First-principles data

crystal  symmetry  case  theory  remark  result  experiment
In2Ga5P5As2  R3m  -  DFT-PBE  -  formation enthalpy -0.3 eV atom⁻¹  -
Ti₂Mo₂CN  I4̄m2  neutral vacant Mo site (VMo), 30-atom supercell, elemental reference states  DFT-r2SCAN  doubtful: it includes the strain energy of another functional's geometry  formation energy 2.1 eV  -
In₄AlPAs₄  R3m  (112̄0) slab, thickness t = 6.4 Å  DFT-PBE  -  surface energy σ 0.5 J m-2  -
S  Pm-3m  (001) surface, 15.2 Å film  DFT-PBE  doubtful: the cells may differ in a second way, such as a distortion that only some of them made, so their differences needn't come from the stated change  surface energy σ -0.1 J m-2  -
ordered CdTe₀.₅S₀.₅  P4̄m2  -  DFT (LDA)  -  CdS–CdTe mixing energy (F4̄3m endmembers as reference) 38.29 meV per atom  -
gallium (Ga)  Cmce  -  DFT-PBEsol  -  D(E) averaged from about 0.2 eV below to about 0.2 eV above EF 0.219 states/eV per atom; mean carrier speed at the Fermi energy 7.952 10⁵ m/s  -
MnNbSi2  P21  (001) surface, 14.3 Å film  MACE-MPA-0 (machine-learned potential)  -  surface energy σ 2.0 J m-2  -
Ge₅Si  Imm2  neutral Si-on-Ge antisite (SiGe) (next to 2 Ge and 2 Si), biaxially strained by -0.75% in the (001) plane, cell of 54 atoms  DFT-PBEsol  -  mean outward NN displacement Δr around the defect -0.035 Å; maximum host-atom displacement 0.036 Å  -
ordered ZnS₀.₅Se₀.₅  P3m1  (112̄0) slab, thickness t = 3.9 Å  HSE06@PBE  -  theoretical electronic band gap 4.0 eV  -
Co₂PdNi₂  I4mm  Pt-on-Ni substitution (PtNi) (next to 4 Co, 4 Ni and 4 Pd), site fraction 1/10  DFT (LDA)  -  unit-cell edge length a 2.520 Å; c 17.61 Å; avg. dopant–NN distance (12 neighbors) 2.568 Å; per-atom volume change ΔV/V0 1.919 %  -
ordered Sn₀.₅Si₀.₅O₂  C222₁  Bi-on-Sn substitution (BiSn), site fraction 1/4  AM05  -  total spin magnetic moment of the cell 1 μ_B; maximum atom-resolved spin moment 0.285 μ_B  -
orthorhombic zinc silicon nitride  Pna2₁  (100) slab, thickness t = 13.1 Å  DFT-PBEsol  -  surface energy σ 2.1 J m-2  -
Hf₆C₅  C2/m  (110) slab, thickness t = 4.7 Å  DFT-PBEsol  -  workfunction 2.6 eV  -
ordered Ga₀.₅Al₀.₅N  P3m1  (112̄0) slab, thickness t = 4.8 Å  DFT (LDA)  -  CBM depth below vacuum 4.2 eV  -
β-silicon nitride  -  (0001) slab, thickness t = 4.4 Å  CHGNet 0.3.0 (machine-learned potential)  -  surface energy σ 2.3 J m-2  Si3N4 (phase not stated): mean surface energy 1.8 J/m² (clean powder)
Bi2Sb2Se3Te3  C2/m  -  PBE+D3(BJ)  -  volume per atom 30 Å^3/atom  -
InGaMgO4  R3m  (11-20) surface, 8.4 Å film  DFT-PBE  -  E_vac − E_VBM 5.8 eV  -
TiNiGe  Pnma  (010) slab, thickness t = 7.5 Å  DFT-PBEsol  -  workfunction 4.2 eV  -
Nb3VC2  P3m1  (11-20) surface, 4.6 Å film  DFT-r2SCAN  -  workfunction 3.3 eV  -
4H-silicon carbide  P6₃mc  P-on-Si substitution (PSi) (site 2 of 2), (0001)-oriented, in-plane biaxial strain of +1.2%, 1 of 16 sites doped  DFT-PBE  -  unit-cell edge length a 3.131 Å; c 10.08 Å; avg. dopant–NN distance (4 neighbors) 1.860 Å; per-atom volume change ΔV/V0 -0.501 %  -
clinopyroxene magnesium metagermanate  C2/c  (001) slab, thickness t = 10.3 Å  DFT-PBEsol  -  E_vac − E_VBM 6.7 eV  -
InAl₄P₃As₂  R3m  -  PBE+D3(BJ)  -  theoretical smallest valence-to-conduction band gap at the same k-point 1.839 eV  -
HfSnSiGeO₈  I4̄  -  DFT-r2SCAN  -  electron band mass 0.39 m_0  -
face-centered cubic ruthenium  -  vanadium substitutional, site fraction 1/27  SevenNet-l3i5 (machine-learned potential)  -  energy of substitution -0.8 eV  -
In₃P₂As  I4̄m2  -  MACE-MPA-0 (machine-learned potential)  -  volume per atom 28 Å^3/atom  -
boron nitride (BN)  P6̄m2  free-standing 2D crystal, 3-layer-thick film  DFT-r2SCAN  -  E_vac − E_VBM 6.0 eV  -
ordered Hf₀.₂₅Zr₀.₇₅O₂  Amm2  La-on-Zr substitution (LaZr) (site 2 of 2), site fraction 1/6  revPBE  -  total spin magnetic moment of the cell 0.996 μ_B; maximum atom-resolved spin moment 0.124 μ_B  -
ordered Sn₀.₅Ge₀.₂₅Si₀.₂₅  R3m  Sb-on-Sn substitution (SbSn) (next to 1 Ge and 3 Si), 25% Sb substitution  DFT-r2SCAN  -  D(E) averaged from about 0.4 eV below to about 0.4 eV above EF 0.247 states/eV per atom  -
YLuS₃  R32  -  DFT-PBE  -  orientationally averaged effective hole mass (harmonic average) 0.606 m_0  -
La₂AuCuSe₄  Pma2  -  DFT-PBEsol  -  theoretical electronic band gap 0.9 eV  -
Pt2Mo-type VNi₂  Immm  (001) slab, thickness t = 7.5 Å  MEAM (force field)  -  surface energy σ 2.4 J m-2  -
YLu₃O₃S₃  Pm  -  DFT-PBEsol  -  average distance from Y to the nearest atom 2.234 Å; average distance from Lu to the nearest atom 2.215 Å  -